With GW (G0W0 from r2SCAN), we obtain for SSe₂Zn₃ [I4̄m2] (under biaxial strain of +2.4% in the (001) plane) a calculated Eg^dir of 2.644 eV.
Calculations on ordered Mg₀.₇₅Zn₀.₂₅O [P4/mmm] (uniaxially strained by -1.5% along [100]) with B1WC yield a calculated Eg^dir of 5.109 eV.